Relaxed structures from a DFT study of these cases:
- solid Y(C15H26NSi)(C4H14NSi2)2 (C15H26NSi has SMILES Cc1c(C)c(C)[c-]([Si](C)(C)N2CCCC2)c1C, C4H14NSi2 has SMILES C[SiH](C)[N-][SiH](C)C); molecular crystal
- gaseous Y(C15H26NSi)(C4H14NSi2)2 (C15H26NSi has SMILES Cc1c(C)c(C)[c-]([Si](C)(C)N2CCCC2)c1C, C4H14NSi2 has SMILES C[SiH](C)[N-][SiH](C)C)

They can include metastable forms, forms that only their symmetry keeps from distorting, and reference structures, such as a clean host or a free molecule. Many lattices were held, and may come from another functional.

The crystal (Y(C15H26NSi)(C4H14NSi2)2), relaxed in rev-vdW-DF2 with the lattice free:
{"group": "P2_1/c", "cell": {"a": 10.019, "b": 19.038, "c": 18.619, "beta": 115.52}, "sites": [["C", "4e", 0.0212, 0.6812, 0.8994], ["C", "4e", 0.0396, 0.6345, 0.4779], ["C", "4e", 0.0959, 0.5132, 0.3717], ["C", "4e", 0.1143, 0.1061, 0.0465], ["C", "4e", 0.1197, 0.6726, 0.1429], ["C", "4e", 0.1298, 0.0783, 0.2968], ["C", "4e", 0.1365, 0.0162, 0.3506], ["C", "4e", 0.1501, 0.5934, 0.6814], ["C", "4e", 0.1777, 0.0438, 0.0927], ["C", "4e", 0.196, 0.1573, 0.7722], ["C", "4e", 0.1972, 0.2008, 0.9734], ["C", "4e", 0.2208, 0.1372, 0.0249], ["C", "4e", 0.2398, 0.5242, 0.1483], ["C", "4e", 0.2935, 0.5131, 0.8755], ["C", "4e", 0.3204, 0.1248, 0.5497], ["C", "4e", 0.3262, 0.0379, 0.0993], ["C", "4e", 0.3415, 0.0144, 0.3118], ["C", "4e", 0.3515, 0.0949, 0.0572], ["C", "4e", 0.4041, 0.7176, 0.6244], ["C", "4e", 0.4066, 0.6441, 0.0447], ["C", "4e", 0.4163, 0.7199, 0.8477], ["C", "4e", 0.4339, 0.5213, 0.6355], ["C", "4e", 0.4827, 0.1024, 0.0389], ["H", "4e", 0.0043, 0.6267, 0.9141], ["H", "4e", 0.0113, 0.6498, 0.1314], ["H", "4e", 0.017, 0.0948, 0.2565], ["H", "4e", 0.0523, 0.5232, 0.8162], ["H", "4e", 0.0552, 0.7131, 0.9537], ["H", "4e", 0.0593, 0.6795, 0.5182], ["H", "4e", 0.0611, 0.6529, 0.4276], ["H", "4e", 0.0672, 0.6232, 0.6313], ["H", "4e", 0.0981, 0.15, 0.784], ["H", "4e", 0.1131, 0.6809, 0.8817], ["H", "4e", 0.1132, 0.2101, 0.203], ["H", "4e", 0.1162, 0.0318, 0.402], ["H", "4e", 0.118, 0.6836, 0.0843], ["H", "4e", 0.1239, 0.5943, 0.5097], ["H", "4e", 0.1295, 0.7233, 0.1735], ["H", "4e", 0.13, 0.0168, 0.8316], ["H", "4e", 0.1312, 0.1887, 0.9098], ["H", "4e", 0.134, 0.5676, 0.3737], ["H", "4e", 0.1361, 0.5002, 0.1434], ["H", "4e", 0.1391, 0.609, 0.7357], ["H", "4e", 0.1401, 0.243, 0.9895], ["H", "4e", 0.1543, 0.0094, 0.9319], ["H", "4e", 0.1877, 0.1242, 0.3334], ["H", "4e", 0.2122, 0.1038, 0.5416], ["H", "4e", 0.2297, 0.1051, 0.7599], ["H", "4e", 0.2301, 0.5313, 0.0874], ["H", "4e", 0.26, 0.6099, 0.6881], ["H", "4e", 0.2725, 0.5987, 0.2813], ["H", "4e", 0.2833, 0.7155, 0.6035], ["H", "4e", 0.2855, 0.6373, 0.0178], ["H", "4e", 0.2868, 0.1778, 0.8266], ["H", "4e", 0.2962, 0.5708, 0.8792], ["H", "4e", 0.303, 0.1567, 0.497], ["H", "4e", 0.3031, 0.2224, 0.9789], ["H", "4e", 0.33, 0.0135, 0.679], ["H", "4e", 0.3428, 0.6813, 0.8568], ["H", "4e", 0.3556, 0.7441, 0.7887], ["H", "4e", 0.3592, 0.1926, 0.3211], ["H", "4e", 0.369, 0.0067, 0.4349], ["H", "4e", 0.3753, 0.5283, 0.7835], ["H", "4e", 0.391, 0.0796, 0.5514], ["H", "4e", 0.4016, 0.5682, 0.5968], ["H", "4e", 0.4118, 0.5911, 0.4094], ["H", "4e", 0.43, 0.6939, 0.5778], ["H", "4e", 0.4329, 0.6766, 0.0035], ["H", "4e", 0.4369, 0.0499, 0.3384], ["H", "4e", 0.44, 0.7383, 0.3926], ["H", "4e", 0.4429, 0.5383, 0.6939], ["H", "4e", 0.454, 0.0063, 0.856], ["H", "4e", 0.4553, 0.6851, 0.6783], ["H", "4e", 0.4563, 0.592, 0.0478], ["H", "4e", 0.4608, 0.1206, 0.7101], ["H", "4e", 0.4739, 0.066, 0.9908], ["H", "4e", 0.4906, 0.1558, 0.0181], ["N", "4e", 0.2115, 0.0538, 0.251], ["N", "4e", 0.2964, 0.2354, 0.6615], ["N", "4e", 0.4462, 0.645, 0.2176], ["Si", "4e", 0.1082, 0.0028, 0.1606], ["Si", "4e", 0.1527, 0.2158, 0.6836], ["Si", "4e", 0.2772, 0.611, 0.2024], ["Si", "4e", 0.4101, 0.1763, 0.6458], ["Si", "4e", 0.4714, 0.6893, 0.1441], ["Y", "4e", 0.3187, 0.147, 0.1866]]}

A free molecule (23 C, 54 H, 3 N, 5 Si and 1 Y atoms), relaxed in rev-vdW-DF2:
86
pbc="F F F"
H -3.826 -1.352 -2.866
H -3.664 0.339 -2.342
H -3.82 -0.947 -1.14
H -2.181 -3.972 -2.286
H -2.836 -3.148 -0.859
H -1.275 -3.979 -0.753
H -1.297 1.38 -4.26
H -0.467 2.175 -2.916
H -2.184 1.792 -2.776
H 1.962 -2.954 -1.374
H 0.646 -4.031 -1.86
H 1.625 -3.22 -3.093
H 4.846 2.425 0.167
H 4.713 1.821 -1.496
H 3.266 3.613 -1.947
H 3.105 4.021 -0.231
H 3.772 -0.066 -0.262
H 3.026 1.019 0.935
H 1.217 2.678 0.063
H 1.035 2.742 -1.69
H -1.45 4.715 0.319
H -1.367 3.916 -1.27
H -2.887 4.669 -0.73
H -4.027 1.982 2.375
H -4.53 3.472 1.539
H -3.124 3.497 2.624
H -3.121 -0.4 1.964
H -4.106 -1.726 2.645
H -3.605 -1.773 0.94
H -2.288 -4.582 1.322
H -2.868 -4.545 3.007
H -1.15 -4.844 2.664
H 0.75 3.996 1.621
H 1.117 3.528 3.303
H -0.497 4.133 2.879
H -1.85 1.724 4.152
H -0.202 1.314 4.686
H -1.203 0.086 3.874
H 1.903 -0.742 3.561
H 3.135 -2.021 3.355
H 1.606 -2.378 4.193
H 1.416 -4.741 2.261
H 2.79 -4.236 1.252
H 1.189 -4.513 0.511
H 1.495 2.365 -3.918
H 2.137 1.052 -4.917
H 3.24 1.999 -3.894
H 3.586 -1.635 -1.936
H 4.429 -0.312 -2.781
H 3.426 -1.459 -3.693
H -3.407 1.745 -0.593
H -1.48 -2.134 3.917
H 0.975 0.884 1.938
H 1.917 -1.474 0.629
N -1.21 1.469 0.836
N -0.375 -1.874 1.515
C -3.365 -0.691 -2.11
C -1.906 -3.359 -1.407
C -1.225 1.416 -3.158
C 1.151 -3.086 -2.107
C 4.131 2.1 -0.603
C 3.085 3.188 -0.95
C 3.282 0.909 -0.135
C 1.724 2.453 -0.885
C -2.012 4.089 -0.394
C -3.656 2.889 1.873
C -3.28 -1.49 1.954
C -2.032 -4.266 2.345
C 0.34 3.511 2.52
C -0.945 1.153 3.886
C 2.053 -1.813 3.359
C 1.703 -4.117 1.398
C 2.234 1.553 -3.939
C 3.497 -0.9 -2.746
C -1.874 -0.861 -2.111
C -1.214 -2.096 -1.822
C -0.905 0.056 -2.6
C 0.158 -1.955 -2.141
C 0.379 -0.608 -2.615
N 2.027 0.989 -0.93
Si -2.547 2.463 0.405
Si -1.715 -2.408 2.45
Si -0.263 1.742 2.239
Si 1.248 -2.323 1.738
Si 2.018 0.249 -2.599
Y -0.115 -0.283 -0.079
